Calculated properties

* Sc4InC2Pb in No. 187: LDA N(E) within ~0.2 eV of EF 0.453 states/eV per atom
* lead mercury sulfide PbHg4S5 in No. 139, at 2 GPa: SCAN N(E) within ~0.2 eV of EF 0.278 states/eV per atom
* Ta2AlC MAX phase in P63/mmc: HSE06 N(E) within ~0.2 eV of EF 0.281 states/eV per atom
* AlAg3Cu4 in Pmm2, on the lattice of NiAg3Cu4: r²SCAN N(E) within ~0.2 eV of EF 0.255 states/eV per atom
* Co2NiCu3Sn2 in Pm, +1% uniaxial strain along [001], other dimensions held: PBEsol N(E) within ~0.2 eV of EF 0.765 states/eV per atom, spin polarization near EF -38.28 %, maximum local spin moment 1.054 μB, elastic strain energy 0.809 meV per atom, uniaxial stress (tension positive) 2.146 GPa
* calcium bismuth oxide Ca3BiO6 in No. 148: SCAN N(E) within ~0.2 eV of EF 1.260 states/eV per atom
* intermetallic Y3PdZn2 in No. 123: WC N(E) within ~0.2 eV of EF 0.703 states/eV per atom
* intermetallic Ni3Au4 in No. 139, +2.4% uniaxial deformation along [100], cell otherwise fixed: PBEsol N(E) within ~0.2 eV of EF 0.983 states/eV per atom, spin polarization near EF -39.05 %, maximum local spin moment 0.491 μB, elastic strain energy 4.795 meV per atom, uniaxial stress (tension positive) 4.610 GPa
* β-MoNi4, +2% (110) biaxial strain: PBEsol N(E) within ~0.2 eV of EF 1.061 states/eV per atom, elastic strain energy 9.385 meV per atom, average in-plane normal stress (+ tensile, − compressive) 6.517 GPa
* Sr4In2Ge2BiAs in Pm: WC N(E) within ~0.2 eV of EF 0.110 states/eV per atom
* FePt2Ni in P4/mmm, -1.5% biaxial strain in the (001) plane: HSE06 N(E) within ~0.2 eV of EF 0.280 states/eV per atom, spin polarization near EF -35.03 %, maximum local spin moment 3.726 μB
* intermetallic ZrAgAl in No. 189: WC N(E) within ~0.2 eV of EF 0.410 states/eV per atom
* BaZnIn in C2/m: LDA N(E) within ~0.2 eV of EF 0.815 states/eV per atom
* intermetallic NbNi2Cu3Al2 in No. 156: LDA (VWN) N(E) within ~0.2 eV of EF 0.512 states/eV per atom
* intermetallic PtAu2AgIn2 in No. 160: WC N(E) within ~0.2 eV of EF 0.392 states/eV per atom
* RuCo2Ir2ZnGa2 in No. 99: optB88-vdW N(E) within ~0.2 eV of EF 0.575 states/eV per atom, spin polarization near EF 11.95 %, maximum local spin moment 1.501 μB
* Tl2CuCl2Br2 in No. 139, -1% (110) biaxial strain: vdW-DF-cx N(E) within ~0.2 eV of EF 0.498 states/eV per atom
* intermetallic RaCr2Bi2 in No. 139, at 2 GPa: PBEsol N(E) within ~0.2 eV of EF 0.600 states/eV per atom, maximum local spin moment 3.399 μB
* TaWMo4CuIr in No. 25, +1% (010) biaxial strain: r2SCAN+SOC (remark: doubtful: the average over energy may be far from the value at the Fermi level itself, and can even change the other way) N(E) within ~0.2 eV of EF 1.035 states/eV per atom
* B20 chromium monogermanide, uniaxially strained by +0.75% along [111]: LDA N(E) within ~0.2 eV of EF 0.938 states/eV per atom, spin polarization near EF 35.84 %, maximum local spin moment 0.985 μB
* ScPt2Ga7 in I4/mmm: r²SCAN N(E) within ~0.2 eV of EF 0.252 states/eV per atom
* niobium chromium nitride NbCrN in No. 129, uniaxially strained by -0.5% along [110]: r²SCAN N(E) within ~0.2 eV of EF 0.362 states/eV per atom, elastic strain energy 0.614 meV per atom, uniaxial stress (tension positive) -3.282 GPa
* PtWS4 in R-3m: GFN1-xTB (tight binding) (remark: doubtful: it relaxed to a cell whose proportions differ from the given one's by over 8%) N(E) within ~0.2 eV of EF 0.254 states/eV per atom
* Mn4N in Pm-3m, +0.8% uniaxial strain along [111]: PBEsol (remark: doubtful) N(E) within ~0.2 eV of EF 0.968 states/eV per atom, spin polarization near EF 59.03 %, maximum local spin moment 3.065 μB, elastic strain energy 0.703 meV per atom, uniaxial stress (tension positive) 2.785 GPa; vs observed: unstrained Mn4N (Pm-3m): ordered moment = 3.9 μB (for Mn, corner Mn site)